Within DFT-LDA, SnGeTe₂ (Pmn2₁, #31) (at 3 GPa) is found to have a DOS at the Fermi level of 0.072 states/eV per atom. Within SevenNet-0 (machine-learned potential), MgHgSeTe (P3m1, #156) is found to have an E_f of -0.58 eV/atom. Within PET-MAD-S 1.6 (machine-learned potential), InGaAsSb (Pmm2, #25) (-1.5% biaxial strain in the (001) plane) is found to have a lowest zone-center optical phonon frequency (negative if imaginary) of 55.99 cm^-1. B2 YRh (Pm3̄m, #221) was studied in optB88-vdW (remark: doubtful), where its electronic density of states near the Fermi level (within about 0.2 eV) equals 0.557 states/eV per atom and its average Fermi velocity equals 4.732 10⁵ m/s. ZrSi₃O₈ (P2/m, #10) was studied in HSE03, where its calculated bandgap energy equals 2.64 eV. Within MACE-MPA-0 (machine-learned potential), PbSrRu₂O₆ (Fm3̄m, #225) is found to have a G_Hill of 49.56 GPa, an E_Hill of 135.1 GPa, a second-order elastic constant C11 of 217.0 GPa, a second-order elastic constant C12 of 138.6 GPa, a second-order elastic constant C44 of 57.97 GPa and a ν_VRH of 0.363. MoNbN₂ (P4/mmm, #123) (on the lattice of HfNbN2) was studied in GGA-PBEsol, where its average nearest-neighbor distance equals 2.219 angstrom and its mean Mo-site bond distance (CN = 6) equals 2.219 angstrom. Mn₂SeTe (C222, #21) (+2% uniaxial strain along [001], other dimensions held) was studied in GGA-PBEsol, where its total magnetic moment per atom equals 0.00 μ_B/atom. Within GGA-PBEsol, PbGa₄ (P4/nbm, #125) is found to have an E_f of 0.08 eV/atom. Within PBE+D3, BaPb2Sb2 (Cmc21) (remark: doubtful: it relaxed to a cell whose proportions differ from the given one's by over 8%) is found to have a volume of 37.1 A^3/atom. Pb₂Hg₂S₃Se (R3m, #160) was studied in rev-vdW-DF2, where its calculated min. direct gap equals 0.663 eV. When MgSe (F-43m) is measured, the band gap is 4.05 eV (zinc blende, 300 K). Within PBE0, zinc-blende MgSe (F-43m) is found to have a calculated min. direct gap of 4.202 eV. CdHgSSe (P3m1, #156) (+0.8% uniaxial strain along [0001]) was studied in GGA-PBEsol, where its volume equals 26.9 A^3/atom. Within GGA-PBE, HfO2 (P42/mnm) (on the lattice of IrO2) is found to have an average nearest-neighbor distance of 1.961 angstrom and a mean Hf-site bond distance (CN = 6) of 1.996 angstrom. CdI2-type VTe₂ was studied in DFT-LDA (remark: doubtful), where its average Fermi velocity equals 2.949 10⁵ m/s. Within GW (G0W0 from PBE), AlB2N3 (Cm) is found to have a calculated bandgap energy of 3.99 eV. Within r2SCAN+rVV10, CsCl-type TiRh (remark: doubtful: the cell is unstable against strain in DFT) is found to have a second-order elastic constant C11 of 154.3 GPa, a second-order elastic constant C12 of 236.5 GPa and a second-order elastic constant C44 of 63.00 GPa. K₃PtO₂ (P4₂/mnm, #136) was studied in MACE-MPA-0 (machine-learned potential) (remark: without LO-TO splitting), where its top zone-centre optical mode equals 536 cm^-1. TaNb3S4Se4 (P3m1) (+1.2% biaxial strain in the (0001) plane) was studied in GFN1-xTB (tight binding) (remark: doubtful: the average over energy may be far from the value at the Fermi level itself, and can even change the other way), where its electronic density of states near the Fermi level (within about 0.4 eV) equals 0.960 states/eV per atom. RuRhCo₂ (Cmmm, #65) (+1.6% biaxial strain in the (001) plane) was studied in r2SCAN+rVV10 (remark: doubtful), where its volume equals 12.9 A^3/atom. Measurements on FeTe (P4/nmm) find a density of 6.8 g/cm³ and a = 3.829, c = 6.288 Å (C38). tetragonal FeTe (P4/nmm) was studied in rVV10 (remark: doubtful: the cells may be in different spin or electronic states, so their differences needn't come from the stated change), where its ρ_calc equals 6.820 g/cm³, its average nearest-neighbor distance equals 2.597 angstrom, its length of lattice vector a equals 3.660 angstrom, its lattice constant c equals 6.667 angstrom and its mean Te-site bond distance (CN = 4) equals 2.606 angstrom. Experiment gives Ni0.75Pt0.25 (alloy) a saturation moment per atom of 0.44 μB. PtNi₃ (R3̄m, #166) (spins ferromagnetic) was studied in r²SCAN, where its total magnetic moment per atom equals 0.65 μ_B/atom. wurtzite AlN (P6₃mc, #186) (-1.2% uniaxial strain along [0001]) was studied in MEAM (force field), where its energy relative to the unstrained structure equals 1.116 meV atom⁻¹ and its uniaxial stress (+ tensile, − compressive) equals -2.782 GPa. Within GGA-PBE, Hf₄CN₃ (Cmmm, #65) is found to have an E_f of -1.72 eV/atom. Within Stillinger-Weber (force field), Cd₃HgS₃Se (Pm, #6) is found to have a lowest zone-center optical phonon frequency (negative if imaginary) of 67.78 cm^-1. Within MACE-MPA-0+D3(BJ) (machine-learned potential), K₈SeO₃ (Pm3̄m, #221) (remark: without LO-TO splitting) is found to have a top zone-centre optical mode of 245 cm^-1. ZnSnO₂ (I4mm, #107) was studied in PBE+D3(BJ), where its electron band mass equals 0.24 m0. ZrTi₄N₅ (Immm, #71) (at 6 GPa) was studied in GFN1-xTB (tight binding), where its volume equals 9.1 A^3/atom. Within GGA-PBEsol, Ga₂BSb₃ (P3m1, #156) is found to have an E_f of 0.18 eV/atom. Within GGA-PBE, CuPt-ordered Ga₂PAs (+1.6% uniaxial strain along [0001]) is found to have a volume of 22.5 A^3/atom. Within r²SCAN, LiAg₂MnO₃ (P4₂/mnm, #136) is found to have a total magnetic moment per atom of 0.00 μ_B/atom. RbK₂VF₇ (P4/mbm, #127) was studied in r²SCAN, where its largest local magnetic moment (spin contribution) equals 0.960 μB.